Computed values

Q: What does r²SCAN with hybrid band edges give for a GaSb channel with an Al0.7Mg0.3O1.35 dielectric (remark: a learned potential made the glass; this method failed its lab check)?
A: The electron barrier is 2.167 eV and the hole barrier is 4.273 eV.

Q: What does HSE06+SOC give for the AlAs/Ga0.25Al0.75As heterojunction grown on Al0.625Ga0.375As(001)?
A: The electron barrier from the first layer into the second is 0.142 eV, the hole barrier from the first layer into the second is -0.151 eV, the computed first layer's gap is 1.985 eV and the computed second layer's gap is 1.975 eV.